Calculated properties

We ran DD-PBE0 on HSE06 geometries on an osmium-for-titanium substitution (Os_Ti) in rutile (TiO2) (charge +2, spin 1, about C2h symmetry, nucleus: Ti with 6 O at 1.92 to 2.01 Å, 3.6 Å from the atom with the most spin, mean of 2 alike) (remark: hardly checked against measurements for such a metal) and found that its isotropic hyperfine parameter a for ⁴⁷Ti is -1.18 MHz and its ⁴⁷Ti anisotropic hyperfine coupling b (A∥ = a + 2b) is -0.23 MHz.